According to HSEsol, the (1 1 0) surface of tetragonal V<sub>3</sub>Rh<sub>2</sub>Pt [P4/mmm, #123] (7.6 Å film) (remark: doubtful: it includes the strain energy of another functional's geometry) has a specific surface energy of 3.02 J/m².